First-principles data

formula & system & theory & remark & ¹⁷O quadrupole coupling constant (C_Q) [MHz] \\
\hline
a-InGaO (In:Ga = 1:2) & O atom (bonded to 3 Ga; 3.04 Å from the defect) at an O vacancy (charge 0; the missing O was bonded to 1 In and 2 Ga; nearest metals Ga at 1.5 Å, In at 1.9 Å, Ga at 2.4 Å, In at 3.2 Å and Ga at 3.6 Å) & HSE06 on r2SCAN geometries & such values missed their lab check; a learned potential made the glass & 5.66 \\
amorphous multicomponent oxide with In, Ga and Zn cations in a mole ratio of 3:2:1 & O atom (bonded to 3 In at 2.07 to 2.15 Å), pristine, quenched model 3 & HSE06 on r2SCAN geometries & such values missed their lab check; a learned potential made the glass & 4.46 \\